Calculated properties

LDA gives a sheet of GeBi<sub>2</sub>Se<sub>4</sub> (remark: doubtful) a conduction band minimum below the vacuum level of 4.9 eV.
PBE gives a sheet of platinum thallium bismuth iodide Pt<sub>4</sub>Tl<sub>2</sub>Bi<sub>3</sub>I<sub>3</sub> (remark: doubtful) a conduction band minimum below the vacuum level of 3.6 eV.
PBE gives a sheet of NiBr2 a conduction band minimum below the vacuum level of 5.2 eV.
PBEsol predicts that a sheet of ordered In<sub>0.5</sub>Ga<sub>0.5</sub>S (remark: doubtful) has a conduction band minimum below the vacuum level of 4.2 eV.
LDA gives a sheet of GeSb<sub>2</sub>S<sub>4</sub> (remark: doubtful) a conduction band minimum below the vacuum level of 6.0 eV.
LDA predicts that a sheet of hafnium selenide HfSe<sub>2</sub> (isotropic in-plane strain of +1.6%) has a conduction band minimum below the vacuum level of 5.2 eV.
r2SCAN gives a sheet of ordered Mg<sub>0.5</sub>Cd<sub>0.5</sub>Cl<sub>2</sub> (uniaxial ΔL/L<sub>0</sub> = +4% along the in-plane direction orthogonal to a shortest lattice vector) a conduction band minimum below the vacuum level of 3.3 eV.
HSE06 gives a sheet of rubidium fluoride RbF a conduction band minimum below the vacuum level of 0.9 eV.
PBE predicts that a sheet of Sb<sub>8</sub>Se<sub>6</sub>Te<sub>5</sub>S (isotropic in-plane strain of +3%) (remark: doubtful) has a conduction band minimum below the vacuum level of 4.2 eV.
vdW-DF2 predicts that a sheet of tin oxide SnO<sub>2</sub> (uniaxial ΔL/L<sub>0</sub> = +2% along the in-plane direction orthogonal to a shortest lattice vector) has a conduction band minimum below the vacuum level of 6.8 eV.
PBEsol predicts that a sheet of aluminum nitride AlN has a conduction band minimum below the vacuum level of 2.1 eV.
LDA gives a sheet of indium iodide InI a conduction band minimum below the vacuum level of 3.0 eV.